Q: What does DFT-PBE give for Pb2TeS (space group R-3m)?
A: The E_form is -0.46 eV per atom.

Task: estimate the rev-vdW-DF2 result for monoclinic HgGaCl₄ (space group #12).
Answer: E_form -1.03 eV per atom

Task: estimate the r2SCAN+U result for tetragonal manganese(II) hexafluoroarsenate (space group #122).
Answer: E_form -2.44 eV per atom

Task: estimate the HSE06+D3 result for monoclinic sodium bismuth sulfide (space group #15).
Answer: E_form -0.86 eV per atom

Task: estimate the r2SCAN+rVV10 result for rhombohedral La₂GeBr₂ (space group #166).
Answer: E_form -1.73 eV per atom

Task: estimate the DFT (r2SCAN) result for cubic Ba₂NiIrO₆ (space group #225).
Answer: E_form -1.92 eV per atom

Q: What does DFT-PBEsol give for monoclinic Ca₂YF₇ (space group #15)?
A: The E_form is -3.98 eV per atom.

Q: What does DFT-PBE give for LaHF2 (space group Fm-3m) (no spin)?
A: The E_form is -2.77 eV per atom.

Task: estimate the DFT (r2SCAN) result for rhombohedral Eu₂IrCu₃ (space group #166).
Answer: E_form -0.27 eV per atom

Q: What does DFT (r2SCAN) give for monoclinic thallium metaborate (space group #4)?
A: The E_form is -1.93 eV per atom.

Task: estimate the DFT (r2SCAN) result for tetragonal Ta₄Nb₂FeNi₂ (space group #140).
Answer: E_form -0.14 eV per atom

Q: What does DFT (r2SCAN) give for LaVGe (space group P4/nmm)?
A: The E_form is -0.56 eV per atom.

Q: What does r2SCAN+U give for rhombohedral ZnFe₄GaO₈ (space group #160)?
A: The E_form is -1.74 eV per atom.

Task: estimate the DFT (r2SCAN) result for hexagonal BaZnSi (space group #187).
Answer: E_form -0.47 eV per atom

Q: What does r2SCAN+D4 give for triclinic C₇H₅N₃S₂ (space group #1)?
A: The E_form is 0.19 eV per atom.

Task: estimate the r2SCAN+U result for triclinic Li₇CuFe₂O₁₀ (space group #2).
Answer: E_form -1.72 eV per atom